Calculations on Fe8NiO16Zn3 (Pmm2, orthorhombic) with PBE+U yield a net magnetic moment μ of 0.07 μ_B/atom.